DFT results

formula; case; theory; ligand amine N–Fe Wiberg bond order; WBI(Fe–OH); lowest Fe–O(H2O) WBI; Fe–H₂O Wiberg bond order (highest value)
aqueous [Fe(C2H8N2)(OH)(H2O)3]⁺; "distorted octahedral, quintet, ligand bound by 2 amine N; ligand, in any protonation state: ethylenediamine"; ωB97M-V/SMD//B3LYP-D4 with no outer waters; 0.18; 0.36; 0.11; 0.12